Calculated properties

At the HSE06 on r2SCAN geometries level, a Zn atom (bonded to 4 O; 2.59 Å from the defect) at interstitial H (charge -1; as a hydroxyl; nearest metals In at 2.3 Å, Zn at 2.4 Å, Zn at 2.6 Å, In at 2.7 Å and Zn at 2.7 Å) in amorphous indium zinc oxide with an atomic In:Zn ratio of 1:3 (remark: such values missed their lab check; a learned potential made the glass; it may ionize in a larger cell; metals trap two of the electrons, and in HSE06 such forms are almost never as stable as charge +1; the sign means little, as η is near 1) shows a ⁶⁷Zn quadrupole coupling constant (C_Q) of -21.6 MHz. At the LAK on r2SCAN geometries level, a Zn atom (bonded to 4 O; 3.40 Å from the defect) at interstitial H (charge -1; as H on metal; nearest metals Ga at 1.6 Å, Ga at 2.1 Å, Zn at 3.3 Å, In at 3.3 Å and Ga at 3.3 Å) in a-InGaZnO4 (remark: such values missed their lab check; a learned potential made the glass; usually not the lowest form at this charge) shows a ⁶⁷Zn quadrupole coupling constant (C_Q) of 29.8 MHz. According to HSE06 on r2SCAN geometries, a Zn atom (bonded to 4 O; 2.59 Å from the defect) (the higher in coupling of 2 such) at interstitial H (charge -1; as a hydroxyl; nearest metals Zn at 2.3 Å, Zn at 2.3 Å, In at 2.5 Å, Zn at 2.6 Å and Zn at 2.6 Å) in amorphous indium zinc oxide with an atomic In:Zn ratio of 1:5 (remark: such values missed their lab check; a learned potential made the glass; it may ionize in a larger cell; metals trap two of the electrons, and in HSE06 such forms are almost never as stable as charge +1; includes a lasting rearrangement of the glass) has a ⁶⁷Zn quadrupole coupling constant (C_Q) of 30.0 MHz. At the HSE06 on r2SCAN geometries level, a Zn atom (bonded to 4 O at 1.93 to 2.20 Å) in amorphous gallium zinc oxide with an atomic Ga:Zn ratio of 1:1 (defect-free, quenched sample 2) (remark: such values missed their lab check; a learned potential made the glass) shows a ⁶⁷Zn quadrupole coupling constant (C_Q) of 24.1 MHz. At the HSE06 on r2SCAN geometries level, a Zn atom (bonded to 4 O at 1.92 to 2.03 Å) in a-InGaZnO (In:Ga:Zn = 1:1:4) (defect-free, quenched sample 3) (remark: such values missed their lab check; a learned potential made the glass) shows a ⁶⁷Zn quadrupole coupling constant (C_Q) of -19.0 MHz. According to HSE06 on r2SCAN geometries, a Zn atom (with a share of the trapped electrons; neighbours O at 1.98, 2.06 and 2.10 Å; nearest metal Zn at 2.62 Å; 4.12 Å from the defect) at interstitial H (charge -1; as a hydroxyl; nearest metals Zn at 2.0 Å, In at 2.4 Å, In at 2.7 Å, In at 2.7 Å and In at 3.0 Å) in amorphous indium zinc oxide with an atomic In:Zn ratio of 1:1 (remark: such values missed their lab check; a learned potential made the glass; metals trap two of the electrons, and in HSE06 such forms are almost never as stable as charge +1) has a ⁶⁷Zn quadrupole coupling constant (C_Q) of -19.6 MHz and an asymmetry parameter η of the electric field gradient tensor of 0.17. At the LAK on r2SCAN geometries level, a Zn atom (bonded to 4 O at 1.93 to 2.02 Å) in amorphous In-Ga-Zn oxide (In:Ga:Zn = 3:1:2) (defect-free, quenched sample 4) (remark: such values missed their lab check; a learned potential made the glass) shows a ⁶⁷Zn quadrupole coupling constant (C_Q) of 17.1 MHz. According to r²SCAN, a Zn atom (bonded to 4 O; 3.36 Å from the defect) at interstitial H (charge -1; as H on metal; nearest metals In at 1.9 Å, In at 2.1 Å, In at 2.9 Å, In at 3.0 Å and Zn at 3.4 Å) in a-InGaZnO (In:Ga:Zn = 4:1:1) (remark: such values missed their lab check; a learned potential made the glass; usually not the lowest form at this charge) has a ⁶⁷Zn quadrupole coupling constant (C_Q) of 32.1 MHz and an asymmetry parameter η of the electric field gradient tensor of 0.64.